{"formula": "(0001) face of beta-Si3N4 carrying 6.0 NH2 sites and 6.0 NH sites per nm²", "case": "band of the scissor of NH2 bonded to Si (the higher in wavenumber of 2 such; one mode per cell) at the reacting site after the step N-H* + N-Hf(NH2)3* → (N)2Hf(NH2)2* + NH3 (earlier: HfCl4 binds at N-H and loses Cl as HCl, then NH3 replaces the grafted group's Cl with NH2, releasing HCl (three times)), cell area 1.5 nm²", "xc": "DFT-PBEsol", "remark": "not checked against measurements; the product may have lower forms", "integrated IR absorption intensity per cell, polarised along the surface normal [km/mol]": 5.1}
{"formula": "the reaction Ni(dmap)2(g) + 2 SiH4(g) → Ni(s) + 2 SiH3OCH(CH2N(CH3)2)(CH3)(g) + H2(g)", "case": "dmap: 1-dimethylamino-2-propoxide", "xc": "RPBE//rev-vdW-DF2", "remark": "this method missed its lab check, putting depositions too far uphill", "electronic energy of reaction [eV]": -2.06, "reaction free energy at 200 °C with each gas at 1 bar [eV]": -2.26, "reaction free energy at 300 °C with each gas at 1 bar [eV]": -2.31, "reaction free energy at 400 °C with each gas at 1 bar [eV]": -2.36}
{"formula": "amorphous In-Ga-Zn oxide (In:Ga:Zn = 5:1:3)", "case": "nearest metal to an H on metal at an O vacancy holding one H (charge +1)", "xc": "HSE06 on r2SCAN geometries", "remark": "such values missed their lab check; a learned potential made the glass; some sites include a lasting rearrangement of the glass", "magnitude of the ⁶⁷Zn quadrupole coupling constant C_Q, averaged over 6 sites where the metal is Zn [MHz]": 21.0, "minimum absolute nuclear quadrupole coupling constant C_Q of zinc-67 among 6 sites where that atom is zinc [MHz]": 12.5, "largest absolute ⁶⁷Zn quadrupole coupling constant C_Q among 6 sites occupied by Zn [MHz]": 39.0, "⁶⁷Zn C_Q magnitude std. dev. (1σ, 6 Zn sites) [MHz]": 9.7}
{"formula": "α-quartz SiO2(10-10) with 7.6 vicinal silanols per nm²", "case": "band of the O-H stretch of weakly hydrogen-bonded OH bonded to Si (3 modes per cell) at the reacting site before the step O-H* + HfCl4 → O-HfCl3* + HCl, 1.3 nm² cell", "xc": "rev-vdW-DF2", "remark": "not checked against measurements", "integrated IR absorption intensity per cell, polarised along the surface normal [km/mol]": 24}
{"formula": "gaseous SiF(OH)3", "case": "name: fluorotrihydroxysilane", "xc": "G0W0@ωB97X-D3(BJ)//ωB97X-D3(BJ)", "binding energy of occupied level 1, counted from the highest, with levels of like energy grouped [eV]": 12.6, "binding energy of occupied level 2, counted from the highest, with levels of like energy grouped [eV]": 13.0, "binding energy of occupied level 3, counted from the highest, with levels of like energy grouped [eV]": 13.5, "binding energy of occupied level 4, counted from the highest, with levels of like energy grouped [eV]": 14.1, "binding energy of occupied level 5, counted from the highest, with levels of like energy grouped [eV]": 14.7, "binding energy of occupied level 6, counted from the highest, with levels of like energy grouped [eV]": 15.8}
{"formula": "reaction consuming 5 MoOCl4(g) and 32 SiHCl3(g) and releasing 29 SiCl4(g), 11 H2(g) and 5 H2O(g) per Mo5Si3(s) formed", "xc": "ωB97M-V with measured sublimation enthalpies and rev-vdW-DF2's formation energy of the solid", "remark": "this method missed its lab check", "heat of reaction at 298 K (ΔH) [eV]": -24.77}
{"formula": "α-Al2O3", "case": "gallium–carbon defect pair (Ga_Al–C_O), charge +1, spin 1/2, about C1 symmetry, nucleus: Ga with 5 O at 1.89 to 2.11 Å and 1 C at 2.01 Å, part of the defect, 2.01 Å from the atom with the most spin", "xc": "PBEsol on HSE06 geometries", "remark": "this charge is never the stable one; the isotropic part lacks core polarization", "isotropic hf interaction constant a of ⁶⁹Ga [MHz]": 154, "axial hyperfine coupling constant b of ⁶⁹Ga (with A∥ = a + 2b) [MHz]": 16.0}
{"formula": "the aqueous cleavage of the Si-C bond of Si(OH)3-CH3 (a cluster model of a low-k organosilicate) by F⁻", "case": "4 further explicit waters, etchant at 1 mol/L, associative path", "xc": "ωB97M-V/SMD//B3LYP-D4", "remark": "this method missed its lab check; the change with temperature is unreliable", "largest free energy barrier at 80 °C measured from the reactants or any preceding minimum [kJ mol⁻¹]": 170.5, "log10 of the per-bond transition state theory rate in s⁻¹ at 80 °C in 1 M etchant": -12.3}
{"formula": "amorphous phase of In-Ga-Zn-O with 10:1:1 cation stoichiometry", "case": "In atom (bonded to 6 O; to 5 O without the defect; 2.83 Å from the defect) at an O vacancy holding two H (charge +2; as one H on metal and a hydroxyl; the missing O was bonded to 2 Ga and 1 Zn; nearest metals Ga at 1.8 Å, Zn at 1.9 Å, Ga at 2.8 Å, Ga at 3.2 Å and In at 3.5 Å)", "xc": "HSE06 on r2SCAN geometries", "remark": "such values missed their lab check, which had only other elements; a learned potential made the glass", "C_Q (e²qQ/h) of ¹¹⁵In [MHz]": -347}
{"formula": "N2H4 adsorbate on Ir(100)", "xc": "rev-vdW-DF2", "smallest bond length between N of the adsorbate and Ir of the surface [Å]": 2.15, "intramolecular N–H bond length of the adsorbed species [Å]": 1.03, "d_N–N of the adsorbed species [Å]": 1.46}
{"formula": "P21/c ZrO2 with 12.5% of the cations replaced by Y and 6.25% by W", "case": "0 GPa, Zr26Y4W2O64 quasirandom supercell, single configuration", "xc": "HSE06 on r2SCAN+rVV10 geometries", "remark": "not checked against measurements", "highest occupied electronic level measured from that of the polar Pca2_1 structure, with energies lined up at the anions [eV]": 0.00, "ΔE_CBM vs polar Pca21 phase (anion alignment) [eV]": 0.07}
{"formula": "substitutional Pd on the Ni site in amorphous Ni55W45", "case": "arithmetic mean over sites", "xc": "DFT-r2SCAN", "remark": "a learned potential made the glass", "Bader charge on the Pd atom [e]": -0.67, "atomic volume of Pd from Bader analysis [Å3]": 15.0, "on-site magnetic moment of Pd [Bohr magnetons]": 0, "nearest-neighbor distance of Pd [Å]": 2.43}
{"formula": "reaction Ru(C6H6)(tmm)* → Ru(C6H6)* + tmm* on Ru(0001) precovered with 7.5 CO per nm²", "case": "1.59 nm² cell, tmm: trimethylenemethane", "xc": "rev-vdW-DF2", "remark": "this method missed its lab check on clean surfaces' barriers; the path may rise further; only an estimate, as no saddle converged", "forward activation barrier from the adsorbed reactant [eV]": 4.16, "ETS − E(gas-phase reactant) [eV]": 2.24}
{"formula": "monoclinic Ga2O3", "case": "chromium on the gallium site, Ga octahedral site, q=+1, 2 unpaired spins, no phonon scattering by free carriers, 1E20 cm-3, axes ordered b < c < a", "xc": "r2SCAN + T-matrix and Boltzmann transport", "remark": "this method missed its lab check on dopants that give free carriers; the defect's scattering is probably a little low; leaves out scattering by the defect's spin or reorientation; the change in the bonds probably reaches beyond the atoms calculated", "lattice thermal conductivity along the a axis at 300 K [W/m-K]": 13.0, "lattice thermal conductivity along the b axis at 300 K [W/m-K]": 20.5, "lattice thermal conductivity κL along c* at 300 K [W/m-K]": 16.9}
{"formula": "bulk MnCl2", "sg": "R-3m", "case": "etch reaction MnCl2(s) + 2 HCOOH(g) → Mn(HCOO)2(g) + 2 HCl(g)", "xc": "r2SCAN+rVV10", "ΔE_rxn per atom removed (overall reaction) [eV]": 2.66}
{"formula": "gaseous Hf(NCO)2", "case": "name: bis(isocyanato)hafnium", "xc": "binary-encounter-Bethe (BEB) theory on G0W0 levels//ωB97X-D3(BJ)", "remark": "not checked against measurements", "σ_ion (total, electron impact, 8 eV) [Å²]": 0.162, "σ_ion (total, electron impact, 10 eV) [Å²]": 0.880, "σ_ion (total, electron impact, 12 eV) [Å²]": 1.62, "σ_ion (total, electron impact, 15 eV) [Å²]": 3.18, "σ_ion (total, electron impact, 20 eV) [Å²]": 5.94, "σ_ion (total, electron impact, 30 eV) [Å²]": 9.94}